Computed values

Within HSE, Sc2HfO (P63/mmc) is found to have a lowest optical phonon frequency at Γ (imaginary shown as negative) of 45.37 1/cm.
Within GGA-PBEsol, YK2BiSeS3 (Pm, no. 6) is found to have an atomic volume of 27 Å^3/atom.
ZnSiN2 (R3m, no. 160) was studied in PET-MAD-S 1.6 (machine-learned potential), where its K0 equals 186 GPa.
Within PET-OMAD-S (machine-learned potential), Pt5Cd (Cmmm, no. 65) is found to have a K0 of 226 GPa.
In4AlP4As (Imm2, no. 44) was studied in LDA, where its reciprocal of the direction-averaged inverse hole effective mass equals 0.119 m_0.
Mg4NiZn3 (P4/mmm, no. 123) was studied in r²SCAN, where its electronic density of states near the Fermi level (within about 0.2 eV) equals 0.335 states/eV per atom.
CsO (Cmce, no. 64) (uniaxial strain ε = +1.5% along [010]) was studied in DD-r²SCANH+SOC, where its calculated minimum vertical band gap equals 4.809 eV.
wolframite InTaO4 (P2/c) (+1% biaxial strain in the (001) plane) was studied in PET-OMat-S (machine-learned potential), where its lowest optical phonon frequency at Γ (imaginary shown as negative) equals 101.9 1/cm.